Si at the Σ9 (114)[1-10] symmetric tilt grain boundary in fcc Ir, one solute atom per 1.25 nm² / RPBE (remark: only its sign in r2SCAN was checked against measurements; the parted cell's thin grains changed as it relaxed) / change in Griffith work of interfacial separation per solute atom (Rice-Wang, negative if embrittling), solute at the energetically preferred site on either fracture surface -0.79 eV
O-decorated (21-31) twin boundary in hcp Ru, solute concentration at the boundary of 1 atom/0.93 nm² / RPBE (remark: only its sign in r2SCAN was checked against measurements) / change in Griffith work of interfacial separation per solute atom (Rice-Wang, negative if embrittling), solute at the energetically preferred site on either fracture surface -2.51 eV
fcc Cu Σ13 (320)[001] symmetric tilt grain boundary containing Mg, solute concentration at the boundary of 1 atom/0.69 nm² / PBEsol (remark: only its sign in r2SCAN was checked against measurements) / change in Griffith work of interfacial separation per solute atom (Rice-Wang, negative if embrittling), solute at the energetically preferred site on either fracture surface -0.24 eV
F impurity at the coincidence interface of (110)-oriented Mo and (0001)-oriented Ti, 1 solute per 1.05 nm², 15:14 surface unit cell match, twist angle 0.4°, Ti strain 1.4% and -0.6% / RPBE (remark: the same calculation in r2SCAN missed its lab check; an idealized interface, with no sites tried inside the Ti; the partner has distorted; a lower, rearranged form isn't counted; the host has moments that may be an artifact) / effect of solute on work of separation, per solute atom, Rice-Wang (positive = cohesion-enhancing, negative = embrittling), Ti-side fracture surface carrying the solute -2.11 eV